Simulation summary

Task: estimate the GGA-PBE result for Si-site Sb in trigonal Ge3Si (space group P3m1) (1 in 9).
Answer: lattice constant a 4.047 Å, lattice constant c 6.646 Å, average nearest-neighbor distance at the 4-coordinate dopant site 2.678 Å and lattice volume change on a per-atom basis 2.578 %

Q: What does DFT-LDA give for Ga substituting for Al in Heusler TiRu2Al (space group Fm-3m) (1 in 8)?
A: The lattice constant a is 5.984 Å, the average nearest-neighbor distance at the 8-coordinate dopant site is 2.597 Å and the lattice volume change on a per-atom basis is 0.013 %.